* Cl/Si(001)-(2×1), band of the Ge-Cl stretch of Cl bonded to Ge (one mode per cell) at the reacting site before the step SiCl2(g) + Cl* → SiCl3* (at a surface Ge atom next to Ge), 2.4 nm² surface cell: rev-vdW-DF2 (remark: not checked against measurements) IR band intensity per simulation cell (electric field along the surface normal) 7.5 km/mol
* hydroxylated α-cristobalite SiO2(101) (single silanols, 4.9 OH/nm²), band of the umbrella of CH3 bonded to N (2 modes per cell) at the reacting site after the step O-H* + Mo(NtBu)2(NMe2)2 → O-Mo(NtBu)2(NMe2)* + HNMe2, 1.6 nm² surface cell: r2SCAN+rVV10 (remark: not checked against measurements; the product may have lower forms) IR band intensity per simulation cell (electric field along the surface normal) 0.7 km/mol